DFT results

crystal & space group & system & functional & remark & result \\
\hline
chalcopyrite InAgSe₂ & - & substitutional vanadium on the In site, 1 in every 8 substituted & r²SCAN & - & lattice parameter a 6.129 Å; length of lattice vector c 11.79 Å; doped-site bond distance d_avg, averaged over the 4 nearest neighbours 2.444 Å; lattice volume change on a per-atom basis -1.466 % \\
Rh2O3(II)-type Al₂O₃ & - & Br_O (site 1 of 2), 1 in every 24 substituted & HSE & - & lattice parameter a 7.101 Å; b-axis lattice constant 4.842 Å; length of lattice vector c 5.189 Å; doped-site bond distance d_avg, averaged over the 4 nearest neighbours 2.422 Å; lattice volume change on a per-atom basis 7.767 % \\
Pt2Sn3 & R-3c & (10-11) surface, 11.1 Å film & SG4 & doubtful & mean density of states in a window of roughly ±0.2 eV centred on EF 0.536 states/eV per atom \\
(100)-oriented β-WP₂ surface & - & t_film = 9.5 Å & GGA-PBEsol & - & electron work function 4.84 eV \\
Ga₃Ta₂Hf₃ & P6₃/mcm & Si_Ga, 1 in every 12 substituted & r2SCAN+SOC & doubtful: it includes the strain energy of another functional's geometry & substitutional energy -0.93 eV \\
(100)-oriented ULi₃O₄ surface & I4/mmm & t_film = 11.1 Å & GGA-PBEsol & - & net spin moment 0.12 μB per atom \\
(110)-oriented CdZr surface & P4/nmm & t_film = 8.7 Å & r2SCAN+SOC & - & surface formation energy 1.40 J/m2 \\
Ru3OsP2O10 & C2/m & - & GGA-PBEsol & - & average volume per atom 11.3 Å3/atom \\
CaGeO3 & C2/c & (001) surface, 8.0 Å film & GGA-PBEsol & - & ionization potential 5.80 eV \\
Cs₂TeCl₄I₂ & I4/mmm & - & PET-OMat-S (machine-learned potential) & without LO-TO splitting & highest optical phonon frequency at Γ 251 cm-1 \\
SrAuAs & P63/mmc & neutral As vacancy, 24-atom cell & MS-PBEl & doubtful & total spin magnetic moment of the cell 0.485 μB; largest on-site spin moment 0.020 μB \\
Al₈HfSc₃ & Cm & v_Sc (q = 0) (next to 12 Al, 1 Hf and 3 Sc), 36-atom cell, chemical potentials of the pure elements & GAM & doubtful: it includes the strain energy of another functional's geometry & E_f 4.80 eV \\
(100)-oriented Ni₂PtCo₃ surface & C2/m & t_film = 11.4 Å & HSE & - & mean density of states in a window of roughly ±0.2 eV centred on EF 0.283 states/eV per atom; spin polarization P close to the Fermi level -21.37 %; largest on-site spin moment 2.322 μB \\
Cd₆SSe₅ & Cmmm & Hᵢ (q = 0), supercell of 24 atoms & LAK & - & mean density of states in a window of roughly ±0.4 eV centred on EF 0.067 states/eV per atom \\
CuV₄Te₈ & F4̄3m & - & GGA-PBEsol & - & average volume per atom 23.8 Å3/atom \\
(010)-oriented SrS₃ surface & Aea2 & t_film = 4.0 Å & r²SCAN & - & ionization potential 4.88 eV \\
InZn₂AgSr & C2 & - & r²SCAN & - & mean density of states in a window of roughly ±0.4 eV centred on EF 0.473 states/eV per atom \\
(110)-oriented CuSc₃O surface & Cmcm & t_film = 9.4 Å & r²SCAN & - & mean density of states in a window of roughly ±0.2 eV centred on EF 0.847 states/eV per atom \\
Zn₇PtSr₂ & C222 & Ni_Zn (site 4 of 5), 1 in every 21 substituted & r²SCAN & - & lattice parameter a 5.989 Å; b-axis lattice constant 6.117 Å; length of lattice vector c 10.72 Å; doped-site bond distance d_avg, averaged over the 5 nearest neighbours 2.420 Å; lattice volume change on a per-atom basis -0.508 % \\
Ta₄Hf₃C₇ & R3̄m & - & r²SCAN & - & mean density of states in a window of roughly ±0.4 eV centred on EF 0.232 states/eV per atom \\
glaserite NaK₃S₂O₈ & - & Hᵢ (q = 0), supercell of 28 atoms & SCAN & - & total spin magnetic moment of the cell 1 μB; largest on-site spin moment 0.319 μB \\
NbNiO₄ & I4₁md & - & optB88-vdW & - & calculated largest Eg near the Fermi energy 0.446 eV; calculated energy gap between occupied and unoccupied states 0.446 eV \\
V3W & P4/mmm & neutral W vacancy, 32-atom cell & r²SCAN & - & mean density of states in a window of roughly ±0.4 eV centred on EF 1.288 states/eV per atom \\
Sc₂S₃ & - & Bi_S (3-fold site) in a sheet, 1 in every 21 substituted & TASK & doubtful & electron work function 5.31 eV \\